First-principles data

Formula; Symmetry; System; Theory; Remark; Result
t-zirconia; -; substitutional Ti on the Zr site (Ti_Zr), on 1 of 8 sublattice sites; GGA-PBEsol; -; "lattice parameter a 3.585 Å; lattice constant c 5.073 Å; average distance from the dopant site to its 4 nearest neighbors 1.874 Å; volume change per atom -1.730 %"
2H-tungsten diselenide; -; substitutional In on the W site (In_W), on 1 of 8 sublattice sites; PBE+D3(BJ); doubtful: the moment doesn't fit the electron count, so bands are partly filled on this k-mesh; "cell spin magnetic moment 0.663 Bohr magnetons; largest single-site spin moment (m_max) 0.071 Bohr magnetons"
GaAlN2; Pmn2_1; (100) surface, d_slab = 9.4 Å; PBE+D3; doubtful: it includes the strain energy of another functional's geometry; surface energy σ 2.42 J m⁻²
rock-salt NbC; Fm-3m; neutral Nb vacancy, 32-atom cell, Nb-rich; WC; doubtful: it includes the strain energy of another functional's geometry; E_form 5.19 eV
LaCeO3; P3m1; -; GGA-PBEsol; -; "lattice parameter a 3.851 Å; lattice constant c 6.005 Å"
GaAlNP; P3m1; (11-20) surface, d_slab = 5.3 Å; GGA-PBEsol; -; calculated direct gap Eg,dir 1.245 eV
hafnium silicate; Cmmm; (010) surface, d_slab = 9.8 Å; HSE06@PBE; -; ionisation energy 8.11 eV
HfZrSeSO4; -; sheet; LDA; -; formation enthalpy -2.58 eV per atom